DFT results

At the PET-MAD-S 1.6 (machine-learned potential) level, Sn2CGe (space group R3m) shows an E_form of 0.63 eV/atom.
At the LDA level, FeNiSSe (space group Pmm2, orthorhombic) (remark: doubtful: it includes the strain energy of another functional's geometry) shows an E_form of -0.41 eV/atom.
According to PBE, Ag2TaNbO6 (space group R-3, rhombohedral) has an E_form of -1.91 eV/atom.
At the r²SCAN level, SnGeSe2 (space group R-3m, rhombohedral) shows an E_form of -0.27 eV/atom.
According to PET-OMAD-S (machine-learned potential), In2AsP (space group P-4m2, tetragonal) has an E_form of -0.20 eV/atom.
At the PET-MAD-S 1.6+D3(BJ) (machine-learned potential) level, CaZnNI (space group R3m) shows an E_form of -0.83 eV/atom.
According to PBE, BaPbSn2O6 (space group P4/mmm, tetragonal) (remark: doubtful: it includes the strain energy of another functional's geometry) has an E_form of -1.74 eV/atom.
At the PBEsol+D3 level, TlGaPAs (space group Pmm2) shows an E_form of -0.07 eV/atom.
At the PBEsol level, Rb4PBr (space group P-6m2) shows an E_form of -0.67 eV/atom.
According to r2SCAN+D3(BJ), Cu2InAlO4 (space group P-3m1) has an E_form of -1.70 eV/atom.
At the PET-OMat-S (machine-learned potential) level, In2CuP (space group Cmcm, orthorhombic) shows an E_form of 0.02 eV/atom.
At the LDA level, Mn6AlSnC2 (space group P4/mmm, tetragonal) shows an E_form of -0.15 eV/atom.